formula; space group; system; functional; remark; result
tetragonal ordered Mg0.5Cd0.25Zn0.25Se; I-42m, #121; -; DFT (PBEsol); -; mean electron mass 0.13 electron masses
rhombohedral TiCuAl2; R3m, #160; -; OFR2; -; volume 14.7 Å³ per atom
tetragonal CdIn2SiP4; I-42m, #121; -; PET-OMAD-S (machine-learned potential); -; volume 23.1 Å³ per atom
CsCl-type HfNi; -; -; r2SCAN meta-GGA; -; "density 12.47 g/cm³; mean distance to the nearest neighbour 2.737 Å; lattice constant a 3.161 Å; mean distance from the Hf site to its 8 nearest neighbours 2.737 Å"
tetragonal ordered Cs0.5K0.5MgSb0.25As0.75; I4mm, #107; ε_biax = +0.75% in the (001) plane; DFT (PBEsol); -; lowest optical phonon at the zone centre (negative if imaginary) 50.83 cm⁻¹
cubic ordered In0.25Ga0.75P; P-43m, #215; at the lattice parameters of InGa3As4; PBEsol0; -; calculated smallest direct gap 2.061 eV
CsKAg2O4; C2; -2% biaxial strain in the (001) plane; B3PW91; -; calculated smallest direct gap 3.357 eV
Sn4S2SeTe; P4mm; -; r2SCAN meta-GGA; -; energy of formation -0.34 eV per atom
rhombohedral ordered Ga0.6Al0.4P0.2Sb0.8; R3m, #160; -; r2SCAN meta-GGA; -; lowest optical phonon at the zone centre (negative if imaginary) 36.36 cm⁻¹
trigonal BaPtSeO6; P312, #149; -; DFT (PBEsol); -; mean electron mass 1.02 electron masses
orthorhombic HfRhPtAu; Pmmm, #47; -; r2SCAN meta-GGA; without LO-TO splitting; top optical phonon 193 cm⁻¹
tetragonal VIr2Zn; P4/mmm, #123; -; MACE-MPA-0 (machine-learned potential); -; lowest optical phonon at the zone centre (negative if imaginary) 75.98 cm⁻¹
tetragonal SrB2C2; I4/mcm, #140; -; HSE06 hybrid DFT; -; calculated band gap 0.86 eV
tetragonal Ti4RhPd; P4/mmm, #123; ε_biax = -3% in the (001) plane; r2SCAN meta-GGA; -; strain normal to the (001) plane 5.287 %
monoclinic HfTiRuPtSb2; Cc, #9; -; PET-MAD-S 1.6 (machine-learned potential); -; volume 20.2 Å³ per atom
rhombohedral ordered Cd0.8Hg0.2Te; R3m, #160; strained +3% in shear between [11-20] and [0001]; r2SCAN meta-GGA; -; "mean distance to the nearest neighbour 2.836 Å; shortest distance from Hg to its first shell of neighbours 2.840 Å; longest distance from Hg to its first shell of neighbours 2.850 Å"